In3IrBa (Pnma) was studied in r2SCAN, where its shortest Ir–In bond length equals 2.65 Å and its shortest Ba–In bond length equals 3.46 Å. Within r2SCAN+U, Cs2TlCrF6 (Fm-3m) is found to have a shortest Cr–F bond length of 1.92 Å, a shortest Tl–F bond length of 2.66 Å and a shortest Cs–F bond length of 3.26 Å.